First-principles data

| formula | symmetry | theory | calculated bandgap [eV] |
|---|---|---|---|
| BaSrPdAg | Amm2, #38 | DFT-HSE06 | 0.00 |